DFT results

HISS run on tetragonal Au4Pt in #87 finished: mean atomic volume = 16.9 Å³/atom
DFT-r2SCAN run on monoclinic GaIn3P2Sb2 in #8, at 2 GPa finished: lattice parameter along the a axis = 14.23 angstrom, unit cell dimension b = 4.262 angstrom, cell parameter along the c axis = 7.427 angstrom, volumetric mass density = 5.393 g/cc, mean NN distance = 2.535 angstrom, shortest center-to-vertex distance in the In coordination polyhedron = 2.506 angstrom